Simulation summary

U4O8Br3Cl, sheet; DFT-PBEsol (remark: doubtful); work function: 5.61 eV
TiNbO4 (110) (space group I41md, no. 109), 4.7 Å thick; HISS (remark: doubtful: this k-mesh is coarse for a metal); work function: 4.20 eV